DFT results

CoU2F10·8H2O (P21/c) / r²SCAN+U+rVV10 / mean Bader atomic volume of cobalt 9.3 Å³ / mean Bader atomic volume of uranium 14.9 Å³ / mean Bader atomic volume of oxygen 16.8 Å³ / mean Bader atomic volume of hydrogen 1.7 Å³ / mean Bader atomic volume of fluorine 13.2 Å³
triclinic C₁₅H₁₇N₃O₂S (P1̄, #2) / r²SCAN+rVV10 / mean Bader atomic volume of carbon 9.4 Å³ / mean Bader atomic volume of hydrogen 6.1 Å³ / mean Bader atomic volume of oxygen 16.8 Å³ / mean Bader atomic volume of nitrogen 10.9 Å³ / mean Bader atomic volume of sulfur 30.1 Å³